a single F atom inserted into amorphous Ta₅₀Si₂₀N₃₀ (averaged over structural models, ZPE neglected) was studied in r2SCAN (remark: not checked against measurements; a most stable site has a host atom moved to another place, and a lower one may have been missed; the glass itself settled at a site, which makes this unsure; a learned potential made the glass), where its solution energy per atom at the energetically most favourable site, relative to F₂(g) equals -3.43 eV.

a single Cl atom inserted into amorphous Ti₃₅Al₁₅N₅₀ (averaged over structural models, ZPE neglected) was studied in r2SCAN (remark: not checked against measurements; the glass itself settled at a site, which makes this unsure; a cell of the glass isn't fully settled; a most stable site has a host atom moved to another place, and a lower one may have been missed; a site's energy may be too low, if the glass itself settled; a learned potential made the glass), where its solution energy per atom at the energetically most favourable site, relative to Cl₂(g) equals -1.84 eV.

a single O atom inserted into amorphous WN (single structural model, most stable position, neighboring tungsten atoms at 1.96, 1.99 and 2.02 Å, no zero-point correction) was studied in r2SCAN (remark: not checked against measurements; a most stable site has a host atom moved to another place, and a lower one may have been missed; a learned potential made the glass), where its incorporation energy per atom at the most stable site (triplet O₂ gas reference) equals -3.20 eV.

Within RPBE on rescaled r²SCAN geometries, an extra C atom in amorphous Ta4N5 (in one cell, at the most stable site, with nearby atoms Ta 2.11, Ta 2.19, Ta 2.19, Ta 2.27, Ta 2.27 Å away, without zero-point energy) (remark: not checked against measurements; a most stable site has a host atom moved to another place, and a lower one may have been missed; a learned potential made the glass) is found to have a solution energy per solute atom at the energetically preferred site, with respect to diamond of -0.49 eV.